Simulation summary

Task: estimate the r2SCAN+rVV10 result for Ge2MnTe4 (R-3m) ((0001) in-plane biaxial strain of +1%).
Answer: relative change in the (0001) interplanar spacing -0.771 %